DFT results

CBrI + I⁺ + 2e⁻ channel in the electron ionization of gas-phase CBrI₂ by CCSD(T)//ωB97X-D3(BJ) (remark: not checked against measurements) → reaction threshold energy from thermochemistry at 0 K 11.99 eV
Al-terminated CsCl-type NiAl(111) with 15.6 O atoms per nm², deposited at random and annealed, average of 2 samples, 128 Å² surface supercell by LAK + Boltzmann transport (remark: the same calculation in r2SCAN missed its lab check on pure metals) → non-specularity 1 − p of electron scattering (0 if specular) 0.839, resistivity increase due to surface scattering times film thickness, per surface, for thick films 13.31 μΩ cm nm